{"formula": "Y3Sb2S", "sg": "P-3m1", "xc": "PBEsol", "density of states within about 0.2 eV of the Fermi energy [states/eV per atom]": 0.287}
{"formula": "Sc4GeTe3", "sg": "Cmmm", "case": "In_{Ge} defect, 1 of 4 replaced", "xc": "HSE06", "substitution energy E_sub [eV]": 1.6}
{"formula": "RhCo3", "sg": "Pm-3m", "xc": "PET-OMat-S (machine-learned potential)", "incompressibility [GPa]": 119}
{"formula": "Co2Pt", "sg": "I4/mmm", "case": "neutral C interstitial, 27-atom cell, Pt-rich", "xc": "SevenNet-0 (machine-learned potential)", "ΔEf [eV]": 0.3}
{"formula": "ZrTi3N2", "sg": "Amm2", "case": "(010)-oriented surface, 10.4 Å thick", "xc": "LDA", "E_vac − EF [eV]": 3.6}
{"formula": "Ta5Sn", "sg": "Cmmm", "case": "(010) surface, 20.5 Å film", "xc": "HSE06", "remark": "doubtful: it includes the strain energy of another functional's geometry", "surface energy per unit area [J/m²]": 3.2}
{"formula": "Y3AlC3", "sg": "Pmma", "xc": "r2SCAN+SOC", "density of states within about 0.4 eV of the Fermi energy [states/eV per atom]": 0.289}
{"formula": "PdGeBi", "sg": "C2/m", "case": "(100)-oriented surface, 8.8 Å thick", "xc": "optPBE-vdW", "E_vac − EF [eV]": 4.4}